DFT-PBEsol run on sphalerite-structure GaN:(Zn,Ge) with 4.17 at.% Zn and 4.17 at.% Ge relative to all cations, stress-free, one quasi-random Ga44Zn2Ge2N48 cell (remark: the same calculation in HSE06 missed its lab check) finished: theoretical band gap (counting any defect levels) = 1.11 eV
HSE06 on r2SCAN+rVV10 geometries run on wz-ZnO with Zr and compensating vacancies on 2.08% and 2.08% of the cation lattice sites, respectively, stress-free, one quasi-random Zn46ZrO48 cell, uniform polarization reversal through the layered hexagonal structure finished: theoretical band gap (at the transition state) = 2.74 eV
HSE06 on r2SCAN+rVV10 geometries run on layered hexagonal (held flat) AlN with Zn on 16.7% of the cation sites and Zr on 16.7% of the cation sites, clamped to the wurtzite phase's (0001) plane at -1% biaxial strain, one quasi-random Al32Zn8Zr8N48 cell (remark: this method missed its lab check) finished: theoretical band gap (counting any defect levels) = 2.02 eV
DFT-HSE06 run on holmium-doped Hf₀.₅Zr₀.₅O₂, monoclinic P21/c polymorph, 12.5% cation-site substitution, 3.12% of O sites vacant as compensation, stress-free, one quasi-random Hf14Zr14Ho4O62 cell (remark: not checked against measurements; 4f levels left out) finished: theoretical band gap (counting any defect levels) = 5.21 eV
DFT-PBEsol run on layered hexagonal GaN co-doped with 16.7 cat% Mg and 16.7 cat% Ti, held flat, clamped to the wurtzite phase's (0001) plane at -2% biaxial strain, one quasi-random Ga32Mg8Ti8N48 cell (remark: the same calculation in HSE06 missed its lab check) finished: theoretical band gap (counting any defect levels) = 1.24 eV
HSE06 on r2SCAN+rVV10 geometries run on Pca21 ZrO₂ with S replacing 6.25% of the anions, stress-free, Zr32O60S4 cell, lowest unconstrained path found for polarization reversal in 32 formula units finished: theoretical band gap (at the transition state) = 3.64 eV
HSE06 on r2SCAN+rVV10 geometries run on polar orthorhombic (Pca21) HfO2 with K on 6.25% of the cation sites and compensating vacancies on 4.69% of the O sites, stress-free, one quasi-random Hf30K2O61 cell (remark: not checked against measurements; the polar phase is strongly distorted) finished: theoretical band gap (counting any defect levels) = 5.53 eV
HSE06 on r2SCAN+rVV10 geometries run on antipolar orthorhombic (Pbca) ZrO₂ doped with 6.25 cat.% Ga, charge-compensated by oxygen vacancies on 1.56% of the O sites, clamped to the polar phase's (001) plane at 0% biaxial strain, in its own lowest orientation, one quasi-random Zr30Ga2O63 cell (remark: not checked against measurements) finished: theoretical band gap (counting any defect levels) = 5.18 eV
HSE06 on r2SCAN+rVV10 geometries run on a bilayer of SnSSe (S-Sn-Se from the bottom) in AbC BaC stacking, sites lettered from the bottom, anions in capitals (remark: not checked against measurements) finished: theoretical band gap = 1.46 eV
HSE06 on r2SCAN+rVV10 geometries run on perovskite CaTiO3 with 1 Sr for Ca and 1 Zr for Ti in 8 formula units, one quasi-random cell, stress-free, space group P1 (remark: not checked against measurements) finished: theoretical band gap = 4.02 eV
HSE06 on r2SCAN+rVV10 geometries run on polar orthorhombic (Pca21) HfO2 with La on 6.25% of the cation sites and compensating vacancies on 1.56% of the O sites, (001) film at +2% biaxial strain, one quasi-random Hf30La2O63 cell, lowest unconstrained path found for polarization reversal in 32 formula units finished: theoretical band gap (at the transition state) = 5.23 eV
DFT (LDA) run on polar Pca2₁ ZrO₂ with cation-site Al and anion-site Cl fractions of 3.12% and 1.56% respectively, stress-free, one quasi-random Zr31AlO63Cl cell (remark: not checked against measurements) finished: theoretical band gap (counting any defect levels) = 3.84 eV
HSE06 on r2SCAN+rVV10 geometries run on monolayer of PbSe isostructural with SnS, relaxed from a polar start (remark: not checked against measurements; it has no polar well) finished: theoretical band gap = 1.86 eV
HSE06 on r2SCAN+rVV10 geometries run on Hf₀.₅Zr₀.₅O₂, tetragonal, S.G. P42/nmc, cation sites 3.12% Ge and 3.12% Ti, stress-free, one quasi-random Hf15Zr15GeTiO64 cell (remark: not checked against measurements) finished: theoretical band gap (counting any defect levels) = 5.10 eV
DD-PBE0 on r2SCAN+rVV10 geometries run on perovskite BaTiO₃:La,Ga (2 La_Ba + 2 Ga_Ti per 8 f.u.), one quasi-random cell, stress-free, space group Cm (remark: not checked against measurements) finished: theoretical band gap = 3.61 eV
HSE06 on r2SCAN+rVV10 geometries run on tetragonal (P42/nmc) HfO2 with Y on 3.12% of the cation sites and V on 3.12% of the cation sites, stress-free, one quasi-random Hf30YVO64 cell (remark: not checked against measurements; the tetragonal cell is distorted, and is tetragonal only on average) finished: theoretical band gap (counting any defect levels) = 3.88 eV
HSE06 on r2SCAN+rVV10 geometries run on h-BN-like ZnO with 8.33% Ca substitution on the cation sublattice, layers constrained to be planar, clamped to the wurtzite phase's (0001) plane at +1% biaxial strain, one quasi-random Zn44Ca4O48 cell (remark: this method missed its lab check) finished: theoretical band gap (counting any defect levels) = 3.10 eV
rev-vdW-DF2 with spin-orbit coupling run on GaS/PtSSe van der Waals heterostructure with GaS below and PtSSe above, AbbA CbA stacked, PtSSe sequence S-Pt-Se from the bottom, sites lettered from the bottom, anions in capitals, strained to a common lattice (remark: not checked against measurements) finished: theoretical band gap = 1.02 eV
rev-vdW-DF2 with spin-orbit coupling run on bilayer of GaSe-type GaInS2 (S-Ga-In-S from the bottom) on SnS2 in AbC BccB stacking, sites lettered from the bottom, anions in capitals, strained to a common lattice (remark: not checked against measurements) finished: theoretical band gap = 0.87 eV
optB86b-vdW run on bilayer of BiTeI (Te-Bi-I from the bottom) on BiTeI (I-Bi-Te from the bottom) in AcB CaB stacking, sites lettered from the bottom, anions in capitals (remark: not checked against measurements) finished: theoretical band gap = 1.14 eV
DD-PBE0 on r2SCAN+rVV10 geometries run on rock-salt MgO with 1 Li for Mg and 1 F for O in 16 formula units, lowest arrangement found, stress-free, space group I4mm (remark: not checked against measurements) finished: theoretical band gap = 8.04 eV
HSE06 on r2SCAN+rVV10 geometries run on layered-hexagonal AlN (constrained flat) with O at a 6.25% anion-site fraction and cation vacancies at a 2.08% cation-site fraction for charge balance, clamped to the wurtzite phase's (0001) plane at +3% biaxial strain, Al47N45O3 cell (remark: this method missed its lab check) finished: theoretical band gap (counting any defect levels) = 4.89 eV
HSE06 on r2SCAN+rVV10 geometries run on lithium and tantalum co-doped AlN, rocksalt phase, at 12.5% and 12.5% of the cation sites, respectively, stress-free, one quasi-random Al36Li6Ta6N48 cell (remark: this method missed its lab check) finished: theoretical band gap (counting any defect levels) = 1.97 eV
DFT-HSE06 run on m-ZrO₂ (space group P21/c) with substitutional Sc at 6.25% of cation sites and Cl at 3.12% of anion sites, stress-free, one quasi-random Zr30Sc2O62Cl2 cell (remark: not checked against measurements) finished: theoretical band gap (counting any defect levels) = 5.18 eV
HSE06 on r2SCAN+rVV10 geometries run on polar o-Hf₀.₅Zr₀.₅O₂ co-doped on the cation sublattice with La (12.5%) and Mo (6.25%), stress-free, one quasi-random Hf13Zr13La4Mo2O64 cell, lowest unconstrained path found for polarization reversal in 32 formula units finished: theoretical band gap (at the transition state) = 3.21 eV
r2SCAN+rVV10 run on Al-doped antipolar Pbca ZrO₂ (Al on 12.5% of cation sites, compensating vacancies on 3.12% of O sites) with the dopants filling adjacent cation planes normal to the polar-phase c axis one after another, stress-free, Zr28Al4O62 cell (remark: not checked against measurements) finished: theoretical band gap (counting any defect levels) = 4.11 eV
HSE06 on r2SCAN+rVV10 geometries run on perovskite BiScO3, stress-free, space group R3c (remark: not checked against measurements) finished: theoretical band gap = 4.25 eV
r2SCAN+rVV10 run on non-polar orthorhombic (Pbcn) Hf0.5Zr0.5O2 with Sr on 6.25% of the cation sites and Ta on 12.5% of the cation sites, stress-free, one quasi-random Hf13Zr13Ta4Sr2O64 cell (remark: not checked against measurements) finished: theoretical band gap (counting any defect levels) = 4.22 eV
HSE06 on r2SCAN+rVV10 geometries run on wurtzite AlN alloyed with In and Y at 8.33% and 8.33% of the cation sites, respectively, stress-free, one quasi-random Al40In4Y4N48 cell (remark: this method missed its lab check) finished: theoretical band gap (counting any defect levels) = 4.32 eV
DFT-PBEsol run on orthorhombic antipolar ZrO₂ (space group No. 61, Pbca) containing tin on 6.25% of its cation sites, clamped to the polar phase's (111) plane at +2% biaxial strain, in its own lowest orientation, one quasi-random Zr30Sn2O64 cell (remark: not checked against measurements) finished: theoretical band gap (counting any defect levels) = 3.38 eV
HSE06 on r2SCAN+rVV10 geometries run on polar orthorhombic (Pca21) ZrO₂, clamped to the polar phase's (101) plane at -3% biaxial strain, in its own lowest orientation (remark: not checked against measurements) finished: theoretical band gap = 5.52 eV
DD-PBE0 on r2SCAN+rVV10 geometries run on perovskite BaTiO3 with 1 Na for Ba and 1 F for O in 8 formula units, lowest arrangement found, stress-free, space group P1 (remark: not checked against measurements; functionals give different space groups) finished: theoretical band gap = 3.63 eV